{"formula": "BaPdSiGe2", "sg": "I4mm", "xc": "r2SCAN+SOC", "electronic density of states near the Fermi level (within about 0.2 eV) [states/eV per atom]": 0.377}
{"formula": "hafnium titanium selenide Hf3Ti2Se10", "sg": "C2/m, No. 12", "case": "sheet, 2L", "xc": "rVV10", "electronic density of states near the Fermi level (within about 0.2 eV) [states/eV per atom]": 0.157}
{"formula": "hafnium zirconium tantalum silicide HfZrTa2Si2", "sg": "I4mm, No. 107", "case": "(100) surface, thickness t = 3.8 Å", "xc": "HSE06", "electronic density of states near the Fermi level (within about 0.2 eV) [states/eV per atom]": 0.997}
{"formula": "La3Pt2CuIn3 intermetallic", "sg": "P-62m, No. 189", "case": "(10-10) surface, thickness t = 20.0 Å", "xc": "AM05", "electronic density of states near the Fermi level (within about 0.2 eV) [states/eV per atom]": 0.708}
{"formula": "Zr2NbBi intermetallic", "sg": "P4/mmm, No. 123", "case": "(110) surface, thickness t = 12.9 Å", "xc": "r2SCAN", "electronic density of states near the Fermi level (within about 0.2 eV) [states/eV per atom]": 0.723}
{"formula": "zirconium nitride Zr4N", "case": "(110) film, thickness of about 11 Å, with substitution of the outermost Zr by Hf", "xc": "HSE06", "electronic density of states near the Fermi level (within about 0.2 eV) [states/eV per atom]": 0.661}
{"formula": "Nb8Pd intermetallic", "case": "(001) film, parent-cubic {110} orientation, thickness of about 14 Å, with replacement of the outermost niobium by zirconium", "xc": "HSE06", "electronic density of states near the Fermi level (within about 0.2 eV) [states/eV per atom]": 1.088}
{"formula": "niobium cobalt phosphide NbCoP", "sg": "Pnma, No. 62", "case": "(010) surface, thickness t = 5.4 Å", "xc": "PBEsol", "electronic density of states near the Fermi level (within about 0.2 eV) [states/eV per atom]": 1.011}
{"formula": "Ni6GeTe2(100) slab", "sg": "I4mm, No. 107", "case": "thickness t = 3.7 Å", "xc": "HSEsol", "electronic density of states near the Fermi level (within about 0.2 eV) [states/eV per atom]": 0.417}
{"formula": "MgLa2Pt2Al3 intermetallic", "sg": "Cm, No. 8", "case": "(010) surface, thickness t = 4.3 Å", "xc": "HSE06", "electronic density of states near the Fermi level (within about 0.2 eV) [states/eV per atom]": 0.601}
{"formula": "zirconium nickel germanide Zr2NiGe2", "sg": "C2/m, No. 12", "case": "(001) surface, thickness t = 8.5 Å", "xc": "r2SCAN", "electronic density of states near the Fermi level (within about 0.2 eV) [states/eV per atom]": 0.930}
{"formula": "BaPt4B4", "sg": "I4/m", "case": "(001) surface, 5.3 Å film", "xc": "PBEsol", "electronic density of states near the Fermi level (within about 0.2 eV) [states/eV per atom]": 0.490}
{"formula": "V2WFe intermetallic", "sg": "Fm-3m, No. 225", "case": "(110) surface, thickness t = 8.3 Å", "xc": "PBEsol", "remark": "doubtful", "electronic density of states near the Fermi level (within about 0.2 eV) [states/eV per atom]": 0.924}
{"formula": "Al3Au2RhZrHf2(010) slab", "sg": "Amm2, No. 38", "case": "thickness t = 11.6 Å", "xc": "HSE06", "electronic density of states near the Fermi level (within about 0.2 eV) [states/eV per atom]": 0.377}
{"formula": "vanadium tantalum niobium carbide VTaNbC3", "sg": "I4mm, No. 107", "case": "(110) surface, thickness t = 8.7 Å", "xc": "PBEsol", "electronic density of states near the Fermi level (within about 0.2 eV) [states/eV per atom]": 0.484}
{"formula": "silver telluride Ag3Te2", "sg": "P-421m, No. 113", "case": "(001) surface, thickness t = 10.2 Å", "xc": "MS-B86bl", "electronic density of states near the Fermi level (within about 0.2 eV) [states/eV per atom]": 0.618}
{"formula": "niobium iron arsenide Nb6FeAs2", "sg": "P-62m, No. 189", "case": "(10-10) surface, thickness t = 12.2 Å", "xc": "r2SCAN", "electronic density of states near the Fermi level (within about 0.2 eV) [states/eV per atom]": 0.705}
{"formula": "cesium cobalt phosphide CsCo2P2", "sg": "I4/mmm, No. 139", "case": "(100) surface, thickness t = 7.3 Å", "xc": "LDA", "electronic density of states near the Fermi level (within about 0.2 eV) [states/eV per atom]": 0.705, "spin polarisation in the vicinity of the Fermi level [%]": -11.65, "maximum spin magnetic moment on a single atom [μ_B]": 0.411}
{"formula": "tantalum boride TaB2", "sg": "I41/amd, No. 141", "case": "(100) surface, thickness t = 4.8 Å", "xc": "HISS", "electronic density of states near the Fermi level (within about 0.2 eV) [states/eV per atom]": 0.236}
{"formula": "WCr8", "sg": "I4/mmm", "case": "(110) surface, 6.1 Å film", "xc": "r2SCAN", "electronic density of states near the Fermi level (within about 0.2 eV) [states/eV per atom]": 1.065}
{"formula": "Ti5CN4(110) slab", "sg": "I4/mmm, No. 139", "case": "thickness t = 8.4 Å", "xc": "HSE12s", "electronic density of states near the Fermi level (within about 0.2 eV) [states/eV per atom]": 0.305}
{"formula": "TaCu intermetallic", "sg": "P4/nmm, No. 129", "case": "(101) surface, thickness t = 10.4 Å", "xc": "r2SCAN+SOC", "electronic density of states near the Fermi level (within about 0.2 eV) [states/eV per atom]": 0.774}
{"formula": "ZrIrPdAl intermetallic", "sg": "F-43m, No. 216", "case": "(110) surface, thickness t = 4.5 Å", "xc": "r2SCAN", "electronic density of states near the Fermi level (within about 0.2 eV) [states/eV per atom]": 0.695}
{"formula": "manganese nitride Mn3N2", "sg": "R-3c, No. 167", "case": "(0001) surface, thickness t = 9.1 Å", "xc": "r2SCAN", "electronic density of states near the Fermi level (within about 0.2 eV) [states/eV per atom]": 0.515, "spin polarisation in the vicinity of the Fermi level [%]": 9.92, "maximum spin magnetic moment on a single atom [μ_B]": 3.393}